## α-cristobalite SiO<sub>2</sub>(101) with 4.9 ≡Si-OH per nm² (one OH per surface Si bearing it), etch step (*O)2(*S)SiF + HF(g) + NH3(g) → (*O)(*S)SiF2 + *OH + NH3(g) (HF breaking the Si-O back bond, with NH3 as the proton's relay; S in place of one of the site's O neighbours), surface unit cell of 1.63 nm²
rev-vdW-DF2//r2SCAN+rVV10 results
remark: not checked against measurements; a proton is already shared or passed in the adsorbed state
co-adsorption energy of both molecules before reaction (negative if bound): -1.66 eV

## reaction Ti(C6H6)2(g) + SiH3N(CH3)2(g) → TiSi(s) + 2 C6H6(g) + CH3NCH2(g) + 2 H2(g)
r2SCAN+rVV10//rev-vdW-DF2 results
remark: this method missed its lab check, putting depositions too far uphill
electronic reaction energy: 0.03 eV
reaction free energy with each gas at 1 bar (200 °C): -1.96 eV
reaction free energy with each gas at 1 bar (300 °C): -2.33 eV
reaction free energy with each gas at 1 bar (400 °C): -2.70 eV

## bare, unpassivated amorphous InGaZnO<sub>4</sub>, surface Zn atom (bonded to 3 O, and to C of the adsorbate; 1.1 Å below the adsorbate-free surface's top heavy atom; one of 2 alike) beside adsorbed InCp (with a ligand detached from its metal), adsorbed at an areal density of 0.86/nm²
r2SCAN ΔSCF on r2SCAN+rVV10 geometries results
remark: its lab check passed, but had no case like this; one small patch, and a learned potential made the glass; partly dissociated, with a bond stretched by over 18%
core-level Zn 2p3/2 binding-energy shift (relative to the substrate's own line): 0.11 eV
initial-state part of the Zn 2p3/2 shift (relative to the substrate's own line): 0.23 eV
final-state (screening) part of the Zn 2p3/2 shift (relative to the substrate's own line): -0.12 eV

## gas-phase ligand exchange PtH2(MeCp)(CH3) + BH3 → PtH3(MeCp) + BH2CH3
CCSD(T)//ωB97X-D3(BJ) results
remark: not checked against measurements
reaction enthalpy at 298 K: -72.7 kJ/mol

## gas-phase oxidative addition of CH<sub>4</sub> to Ru(CH<sub>2</sub>CHCH<sub>2</sub>)<sub>2</sub> to form RuH(CH<sub>2</sub>CHCH<sub>2</sub>)<sub>2</sub>(CH<sub>3</sub>)
ωB97M-V//ωB97X-D3(BJ) results
Eckart tunneling factor at the highest transition state (100 °C): 1.4
Eckart tunneling factor at the highest transition state (200 °C): 1.2
Eckart tunneling factor at the highest transition state (300 °C): 1.2
Eckart tunneling factor at the highest transition state (400 °C): 1.1

## monoclinic HfO<sub>2</sub>, S<sub>O</sub>–V<sub>O</sub> complex, at O sites with 3 Hf neighbors (average 2.08 Å) and 3 Hf neighbors (average 2.08 Å), spin moment 0 μB in the 0 charge state and 1 μB in the -1 charge state, with the 0 charge state in a metastable structure
r2SCAN + one-dimensional multiphonon theory with HSE06 coupling results
remark: one charge is never the lowest (negative U); from an extrapolated curve; such values missed their lab check badly, and real capture can be far faster
direct multiphonon capture cross-section at 300 K (electron capture at charge 0): 1.4e-16 cm²

## hydroxylated (0001) surface of α-Al<sub>2</sub>O<sub>3</sub> with a bridging OH density of 15.3 nm⁻², O atom (in a molecule with no bond to the surface; bonded to C and Si; accepting 2 H bonds from O) of intact adsorbed SiMe3(OMe), adsorbed at an areal density of 0.73/nm²
HSE06 ΔSCF on r2SCAN+rVV10 geometries results
remark: its lab check passed, but had no case like this
core-level O 1s binding energy (from the vacuum level of the adsorbate-free surface, calibrated to one measured line): 536.96 eV
core-level O 1s binding-energy shift (relative to the substrate's own line): 2.81 eV

## transition state of the gas-phase oxidative addition Rh(MeCp) + CH4 → RhH(MeCp)(CH3), triplet pathway, step 2 of 2
ωB97X-D3(BJ) results
C-H distance (bond that the reaction breaks): 1.86 Å
C-H Mayer bond order (bond that the reaction breaks): 0.25
Rh-C distance (bond that the reaction forms): 2.06 Å
Rh-C Mayer bond order (bond that the reaction forms): 0.87
Rh-H distance (bond that the reaction forms): 1.55 Å
Rh-H Mayer bond order (bond that the reaction forms): 0.74

## clean (0001) surface of hexagonal La<sub>2</sub>O<sub>3</sub>, surface O atom (bonded to 2 La, and to C of the adsorbate; 0.9 Å above the adsorbate-free surface's top heavy atom) beside intact adsorbed HCOOH, adsorbed at an areal density of 0.83/nm²
HSE06 ΔSCF on r2SCAN+rVV10 geometries results
remark: its lab check passed, but had no case like this; at best metastable, as a reacted form is lower; a bond of the surface opens; a little less sure, as it converged slowly
core-level O 1s binding energy (from the vacuum level of the adsorbate-free surface, calibrated to one measured line): 535.16 eV

## (111) face of TiN with NH filling all positions of the missing next nitrogen layer, O atom (in C4H10AlO; bonded to C and Al; accepting an H bond from N) of the adsorbed product of the step N-H* + AlMe2(OiPr) → N-AlMe(OiPr)* + CH4, adsorbed at an areal density of 1.08/nm²
RPBE ΔSCF on r2SCAN+rVV10 geometries results
remark: not checked against measurements; an idealized termination; the product may have lower forms; the hole is probably overscreened in this small cell
core-level O 1s binding-energy shift (relative to O bonded to C and Al in gaseous AlMe2(OiPr), after adding the adsorbate-free surface's work function): -2.82 eV

## non-crystalline In-Zn oxide of metal composition In:Zn = 2:1, O atom (bonded to 1 In and 3 Zn; 3.69 Å from the defect) at interstitial H (charge -1; as a hydroxyl; nearest metals Zn at 2.2 Å, In at 2.3 Å, In at 2.4 Å, In at 2.6 Å and Zn at 2.7 Å)
HSE06 on r2SCAN geometries results
remark: such values missed their lab check; a learned potential made the glass; it may ionize in a larger cell; metals trap two of the electrons, and in HSE06 such forms are almost never as stable as charge +1; includes a lasting rearrangement of the glass
quadrupole coupling C_Q of ¹⁷O: -2.67 MHz

## Cu (fcc) sigma-3 (111)[1-10] symmetric tilt grain boundary containing Y, 1 solute atom per 0.66 nm²
PBEsol results
remark: the same calculation in r2SCAN missed its lab check
segregation energy from a substitutional site in bulk Cu (negative if bound) (most stable site): 0.09 eV

## 3C-SiC (F-43m), Fe on Si's site, 3C polytype, charge +2, spin 1, about Td symmetry, nucleus: Si with 4 C at 1.88 to 1.89 Å, 4.37 Å from the atom with the most spin, mean of 6 alike
DD-PBE0 on HSE06 geometries results
remark: may be spin-contaminated
net spin on the atom (in its Voronoi cell): 0.000 electrons

## Ge dangling bond back-bonded to two Ge and one O near the SiO<sub>2</sub>/Ge(001) interface, 0.6 Å into the Ge from interface 1, total charge +1, reaction: Ge-H → bare Ge + H in a nearby bond
HISS + transition-state theory with a kT/h prefactor results
remark: one path at one site in one model; a carrier stays in the bands, so the reacting atoms have another charge; not checked against measurements
log10 of the zero-point-corrected forward rate per second (at 125 °C): -13.3
log10 of the zero-point-corrected forward rate per second (at 400 °C): -2.4
log10 of the zero-point-corrected reverse rate per second (at 125 °C): 5.7
log10 of the zero-point-corrected reverse rate per second (at 400 °C): 8.9

## amorphous In-Ga-Zn-O (In:Ga:Zn = 1:4:1), Ga atom (bonded to 4 O at 1.80 to 1.87 Å), non-defective cell, melt-quench realization 7
r2SCAN results
remark: such values missed their lab check; a learned potential made the glass
quadrupole coupling C_Q of ⁷¹Ga: -18.2 MHz
field-gradient asymmetry η: 0.27

## (10-14)-oriented NiCl<sub>2</sub> surface, ligand transfer Cl* + Zn(CH3)2 → CH3* + ZnCl(CH3), which hands CH3 to a top Ni atom (originally bonded to 5 Cl), surface unit cell of 1.44 nm²
r2SCAN+rVV10 results
remark: its electronic state is in doubt; the product has a lower form
length of the new C-Ni bond in the product: 1.96 Å